First-principles data

- Hf2Br5I (Amm2): r²SCAN+D3(BJ) average volume per atom 32.2 Å³/atom
- double perovskite Ba2ScTaO6 (Fm-3m): MACE-MPA-0 (machine-learned potential) average volume per atom 14.4 Å³/atom
- MgCd3O4 (Pmmm): AM05 average volume per atom 12.3 Å³/atom
- InGeI3 (Cmcm, no. 63): MACE-MPA-0 (machine-learned potential) average volume per atom 37.8 Å³/atom
- Fe2MoTi3 (P4/mmm, no. 123): MACE-MPA-0 (machine-learned potential) average volume per atom 14.0 Å³/atom
- orthorhombic VCaO3 (Pnma, no. 62): PET-OMat-S (machine-learned potential) average volume per atom 11.3 Å³/atom
- AuYSrSe3 (P21/m, no. 11): r²SCAN+D3(BJ) average volume per atom 25.5 Å³/atom
- BiInRb2Cl6 (R3, no. 146): HSE average volume per atom 36.3 Å³/atom
- Rb6Tl3As2P (C2): GGA-PBEsol average volume per atom 38.2 Å³/atom
- Cd5PbS6 (C2/m): HSE average volume per atom 21.3 Å³/atom
- MgCa4Te3S2 (Imm2, no. 44): GGA-PBEsol average volume per atom 26.8 Å³/atom
- Sn8AgCu (C222, no. 21): MACE-MPA-0 (machine-learned potential) average volume per atom 25.5 Å³/atom